pristine Ru(0001), reaction HfCp2Me2 → Hf(C5H5)Me2* + C5H5* (HfCp2Me2 = bis(cyclopentadienyl)dimethylhafnium) at a full inhibitor layer of acetic acid (bound by AcOH → C2H3O2* + ½ H2; 7.6 per nm²), 1.57 nm² cell, gas at 10 Pa / transition-state theory on optB88-vdW//r2SCAN+rVV10 (remark: not checked against measurements; a structure isn't fully relaxed; a surface atom is drawn up, over an unknown barrier; from a constrained structure, not a true saddle; the final products' energy is unknown; the inhibitors move aside, over an unknown barrier; the top may be a constrained point on the way into the layer; with estimated vibrations) / log10 of the site-normalized net reaction rate in s⁻¹ at 150 °C, with competing channels neglected: -72.8 / log10 of the site-normalized net reaction rate in s⁻¹ at 250 °C, with competing channels neglected: -59.5 / log10 of the site-normalized net reaction rate in s⁻¹ at 350 °C, with competing channels neglected: -50.5
clean (100)-oriented TiN surface, (ethylcyclopentadienyl)(pyrrolyl)ruthenium adsorbed on a full inhibitor layer of aniline (bound by aniline → C6H6N* + ½ H2; 4.5 per nm²), 1.78 nm² cell / optB88-vdW//r2SCAN+rVV10 (remark: not checked against measurements; its electronic state is in doubt) / adsorption energy for molecular (undissociated) adsorption, negative if favorable: -0.76 eV
pristine Cu(111), reaction HfCp(OMe)3 → Hf(OMe)3* + C5H5* (HfCp(OMe)3 = (cyclopentadienyl)trimethoxohafnium) at a full inhibitor layer of aniline (bound by aniline → C6H6N* + ½ H2; 5.4 per nm²), less one molecule per cell,, 1.48 nm² cell / rev-vdW-DF2//r2SCAN+rVV10 (remark: not checked against measurements; from a constrained structure, not a true saddle; the top may be a constrained point on the way into the layer) / E_TS relative to the separated reactants: 1.56 eV / ΔE_TS = E_TS(with inhibitor) − E_TS(without inhibitor), best site on each surface: 1.59 eV
a-SiO2 with an OH site density of 4.1 sites/nm², reaction C10H23Si* + H2 → C10H24Si + H* at a full inhibitor layer of (dimethylamino)dimethyl(octyl)silane (bound by SiMe2(nOct)(NMe2) + H* → SiC10H23* + C2H7N; 2.8 per nm²), 1.45 nm² cell / r2SCAN+rVV10 (remark: this method missed its lab check on layers' densities and losses; crowded by its periodic images; one patch of a glass that a learned potential made; the reference surface relaxed to a lower form; the slab has a lower form) / surface reaction barrier starting from the adsorbed state: 2.45 eV / E_TS relative to the separated reactants: 2.41 eV
pristine W(110), reaction [C4H9S]* + Si(OH)(OtBu)3 → OH* + [C4H9S]Si(OtBu)3 (Si(OH)(OtBu)3 = tris(tert-butoxy)(hydroxy)silane) at a full inhibitor layer of butanethiol (bound by BuSH → C4H9S* + ½ H2; 6.1 per nm²), less one molecule per cell,, 1.48 nm² cell, gas at 10 Pa / transition-state theory on rev-vdW-DF2//r2SCAN+rVV10 (remark: not checked against measurements; a surface atom is drawn up, over an unknown barrier; an inhibitor lifts off the surface, over an unknown barrier; from a constrained structure, not a true saddle; the reference layer relaxed to a lower form; with estimated vibrations) / base-10 logarithm of the unimolecular rate constant from the adsorbed state in s⁻¹ at 250 °C: -76.9
hydroxylated monoclinic HfO2(-111) surface with 2.3 terminal and 2.3 bridging OH groups per nm², reaction RuCp2 → Ru(C5H5)* + C5H5* (RuCp2 = bis(cyclopentadienyl)ruthenium), 1.31 nm² cell / HSE06-D3(BJ)//r2SCAN+rVV10 (remark: r2SCAN+rVV10 missed its lab check on barriers) / E_TS relative to the separated reactants: 1.12 eV